Simulation summary

## NaNdCoSi [P4/nmm]
r2SCAN+rVV10 results
ΔE_f: -0.5 eV atom⁻¹

## Ag3Cu3P2S8 [P1]
DFT-HSE06 results
ΔE_f: -0.3 eV atom⁻¹